r²SCAN run on Fe13Ir3 in #123, (101) slab finished: surface energy = 2.5 J/m2
r²SCAN+rVV10 run on GaGe2Sb in #122, (001) slab finished: surface energy = 0.8 J/m2
r²SCAN run on SrLaIrH6Te in #10, (110) slab finished: surface energy = 0.4 J/m2
r²SCAN run on LaGd in P63/mmc, (0001) surface finished: surface energy = 0.8 J/m2
r²SCAN run on alpha-manganese monoarsenide, (10-10) slab finished: surface energy = 0.9 J/m2
r²SCAN run on Ag2CdSiTeSe3 in Cm, (111) surface finished: surface energy = 0.3 J/m2
r²SCAN run on dicesium chromate in #36, (130) slab, spin-unpolarized finished: surface energy = 0.2 J/m2
r²SCAN+rVV10 run on NbPt5Si2 in P4/mcc, (211) surface (remark: perhaps lowered by a distortion) finished: surface energy = 1.9 J/m2
r²SCAN+rVV10 run on Ca2Sc2O5 in #164, (10-15) slab (remark: may be polar) finished: surface energy = 1.4 J/m2
r²SCAN run on La2B4O9 in #2, (100) slab finished: surface energy = 0.8 J/m2
r²SCAN run on Hf5Pd3 in #123, (103) slab (remark: perhaps lowered by a distortion) finished: surface energy = 1.8 J/m2
PBEsol run on Hf4Ti2Ta6Re3Au4 in #65, (010) slab finished: surface energy = 1.4 J/m2
r²SCAN run on NaB13C2 in #74, (011) slab finished: surface energy = 3.1 J/m2
r²SCAN+rVV10 run on Mg2CdTe3 in P42/mmc, (221) surface finished: surface energy = 0.3 J/m2
r²SCAN run on elemental silicon, (211) slab finished: surface energy = 1.7 J/m2; vs measured: Si (Fd-3m): surface energy = 1.23 J/m² ({111} implied)
r²SCAN run on VCu in #129, (102) slab finished: surface energy = 2.2 J/m2
r²SCAN run on Sc6InGa in Fm-3m, (311) surface finished: surface energy = 1.4 J/m2
r²SCAN run on TiZnGa2 in #51, (001) slab finished: surface energy = 1.4 J/m2
r²SCAN run on TiPt8 in I4/mmm, (301) surface finished: surface energy = 1.9 J/m2
r²SCAN run on Lu5CdSc5SiO18 in #7, (001) slab (remark: may be polar) finished: surface energy = 1.2 J/m2
r²SCAN run on Zn2Be3Te5 in #36, (100) slab finished: surface energy = 0.3 J/m2
r²SCAN+rVV10 run on SrGeOSe2 in P212121, (001) surface finished: surface energy = 0.6 J/m2
r²SCAN run on ZnAl31As31Po in #8, (11-1) slab finished: surface energy = 0.8 J/m2
r²SCAN run on Zr2VAl3 in #166, (21-31) slab finished: surface energy = 2.0 J/m2